Task: estimate the r2SCAN result for a Ga atom (bonded to 4 O; 3.43 Å from the defect) at an O vacancy holding one H (charge +1; as H on metal; the missing O was bonded to 1 In and 2 Ga; nearest metals Ga at 1.5 Å, Ga at 2.0 Å, In at 2.5 Å, In at 3.2 Å and Ga at 3.6 Å) in amorphous phase of InGaZnO$_4$ (3 K/ps quench) (remark: such values missed their lab check; a learned potential made the glass; includes a lasting rearrangement of the glass).
Answer: ⁷¹Ga C_Q 17.1 MHz and quadrupolar asymmetry 0.84

Q: What does LAK on r2SCAN geometries give for a Ga atom (bonded to 5 O at 1.90 to 2.02 Å) in a-In–Ga–Zn–O with cation ratio In:Ga:Zn = 1:2:1 (quenched, defect-free, sample ID 4) (remark: such values missed their lab check; a learned potential made the glass)?
A: The ⁷¹Ga C_Q is -13.9 MHz.

Task: estimate the HSE06 on r2SCAN geometries result for a Ga atom (bonded to 5 O; 3.71 Å from the defect) at interstitial H (charge -1; as a hydroxyl; nearest metals Ga at 2.6 Å, Ga at 2.6 Å, Ga at 2.8 Å, Ga at 2.8 Å and Ga at 2.9 Å) in Ga$_2$O$_3$ with an amorphous structure (remark: such values missed their lab check; a learned potential made the glass; metals trap two of the electrons, and in HSE06 such forms are almost never as stable as charge +1).
Answer: ⁷¹Ga C_Q 13.6 MHz

Task: estimate the LAK on r2SCAN geometries result for a Ga atom (bonded to 5 O at 1.87 to 2.07 Å) in amorphous In-Ga mixed oxide with a molar In-to-Ga ratio of 1:2 (quenched, defect-free, sample ID 1) (remark: such values missed their lab check; a learned potential made the glass).
Answer: ⁷¹Ga C_Q 17.7 MHz

Q: What does r2SCAN give for a Ga atom (bonded to 4 O; to 5 O without the defect; 2.51 Å from the defect) at an O vacancy holding one H (charge -1; as H on metal; the missing O was bonded to 3 In and 1 Ga; nearest metals In at 1.7 Å, Ga at 2.2 Å, In at 2.2 Å, Ga at 2.5 Å and Ga at 3.5 Å) in amorphous In-Ga mixed oxide with a molar In-to-Ga ratio of 2:1 (remark: such values missed their lab check; a learned potential made the glass; metals trap two of the electrons, and in HSE06 such forms are almost never as stable as charge +1)?
A: The ⁷¹Ga C_Q is -25.0 MHz and the quadrupolar asymmetry is 0.82.

Task: estimate the r2SCAN with semicore states result for a Ga atom (bonded to 4 O at 1.77 to 1.88 Å) in a-In–Ga–Zn–O with cation ratio In:Ga:Zn = 2:3:1 (quenched, defect-free, sample ID 1) (remark: such values missed their lab check; a learned potential made the glass).
Answer: ⁷¹Ga C_Q -15.5 MHz

Q: What does LAK on r2SCAN geometries give for a Ga atom (bonded to 4 O; 3.39 Å from the defect) at an O vacancy (charge 0; the missing O was bonded to 2 In and 1 Ga; nearest metals In at 1.6 Å, In at 1.8 Å, In at 2.7 Å, Ga at 2.8 Å and Ga at 3.4 Å) in a-In–Ga–Zn–O with cation ratio In:Ga:Zn = 2:1:1 (remark: such values missed their lab check; a learned potential made the glass)?
A: The ⁷¹Ga C_Q is 24.8 MHz.

Task: estimate the r2SCAN result for a Ga atom (bonded to 4 O; 3.79 Å from the defect) at an O vacancy holding one H (charge +1; as H on metal; the missing O was bonded to 1 In and 2 Ga; nearest metals Ga at 1.8 Å, In at 2.2 Å, Ga at 2.3 Å, Ga at 3.4 Å and Ga at 3.7 Å) in amorphous In-Ga mixed oxide with a molar In-to-Ga ratio of 1:5 (remark: such values missed their lab check; a learned potential made the glass).
Answer: ⁷¹Ga C_Q -21.8 MHz and quadrupolar asymmetry 0.76

Q: What does r2SCAN give for a Ga atom (bonded to 4 O; 3.67 Å from the defect) at interstitial H (charge -1; as H on metal; nearest metals Ga at 1.6 Å, Zn at 2.4 Å, Ga at 3.0 Å, Ga at 3.2 Å and Zn at 3.3 Å) in amorphous Ga-Zn mixed oxide with a molar Ga-to-Zn ratio of 1:1 (remark: such values missed their lab check; a learned potential made the glass; usually not the lowest form at this charge)?
A: The ⁷¹Ga C_Q is 24.6 MHz and the quadrupolar asymmetry is 0.39.

Task: estimate the HSE06 on r2SCAN geometries result for a Ga atom (bonded to 5 O; 3.64 Å from the defect) at interstitial H (charge -1; as H on metal; nearest metals Zn at 1.6 Å, Ga at 1.8 Å, Ga at 2.7 Å, Ga at 3.4 Å and Ga at 3.4 Å) in a-In–Ga–Zn–O with cation ratio In:Ga:Zn = 1:4:1 (remark: such values missed their lab check; a learned potential made the glass; usually not the lowest form at this charge).
Answer: ⁷¹Ga C_Q 16.0 MHz

Q: What does LAK on r2SCAN geometries give for a Ga atom (bonded to 4 O; 2.63 Å from the defect) at an O vacancy holding one H (charge -1; as H on metal; the missing O was bonded to 3 In; nearest metals In at 1.7 Å, In at 1.9 Å, In at 2.4 Å, Ga at 3.4 Å and In at 3.4 Å) in amorphous In-Ga mixed oxide with a molar In-to-Ga ratio of 1:1 (remark: such values missed their lab check; a learned potential made the glass; metals trap two of the electrons, and in HSE06 such forms are almost never as stable as charge +1)?
A: The ⁷¹Ga C_Q is -16.4 MHz.

Q: What does r2SCAN with semicore states give for a Ga atom (bonded to 4 O at 1.81 to 1.90 Å) (the lower in coupling of 2 such) in a-In–Ga–Zn–O with cation ratio In:Ga:Zn = 1:3:2 (quenched, defect-free, sample ID 2) (remark: such values missed their lab check; a learned potential made the glass)?
A: The ⁷¹Ga C_Q is -12.0 MHz.

Q: What does HSE06 on r2SCAN geometries give for a Ga atom (bonded to 4 O at 1.85 to 1.89 Å) in amorphous In-Ga-Zn oxide (In:Ga:Zn = 3:1:1) (defect-free, quenched sample 4) (remark: such values missed their lab check; a learned potential made the glass)?
A: The ⁷¹Ga C_Q is 28.4 MHz.

Task: estimate the LAK on r2SCAN geometries result for a Ga atom (bonded to 4 O; 3.47 Å from the defect) at interstitial H (charge +1; as a hydroxyl; nearest metals Zn at 2.6 Å, In at 2.6 Å, In at 2.8 Å, Zn at 2.8 Å and Ga at 3.0 Å) in a-In–Ga–Zn–O with cation ratio In:Ga:Zn = 1:1:2 (remark: such values missed their lab check; a learned potential made the glass; the sign means little, as η is near 1).
Answer: ⁷¹Ga C_Q -14.8 MHz

Q: What does LAK on r2SCAN geometries give for a Ga atom (bonded to 4 O; 3.20 Å from the defect) at an O vacancy holding one H (charge +1; as H on metal; the missing O was bonded to 3 Ga; nearest metals Ga at 1.8 Å, Ga at 2.0 Å, Ga at 2.3 Å, Zn at 3.2 Å and Ga at 3.3 Å) in amorphous Ga-Zn mixed oxide with a molar Ga-to-Zn ratio of 2:1 (remark: such values missed their lab check; a learned potential made the glass)?
A: The ⁷¹Ga C_Q is 18.2 MHz.

Task: estimate the LAK on r2SCAN geometries result for a Ga atom (bonded to 4 O; 3.14 Å from the defect) at an O vacancy (charge 0; the missing O was bonded to 2 Ga and 1 Zn; nearest metals Ga at 1.4 Å, Ga at 1.6 Å, Zn at 1.7 Å, Ga at 3.1 Å and Ga at 3.5 Å) in a-In–Ga–Zn–O with cation ratio In:Ga:Zn = 1:1:4 (remark: such values missed their lab check; a learned potential made the glass).
Answer: ⁷¹Ga C_Q 7.6 MHz

Q: What does r2SCAN give for a Ga atom (neighbours O at 1.83, 1.84, 1.84 and 1.91 Å; nearest metal Zn at 3.03 Å; 2.52 Å from the defect) at interstitial H (charge +1; as a hydroxyl; nearest metals Zn at 2.2 Å, Ga at 2.5 Å, Ga at 2.8 Å, Zn at 2.8 Å and In at 3.0 Å) in amorphous In-Ga-Zn oxide (In:Ga:Zn = 3:1:2) (remark: such values missed their lab check; a learned potential made the glass)?
A: The ⁷¹Ga C_Q is -14.8 MHz and the quadrupolar asymmetry is 0.78.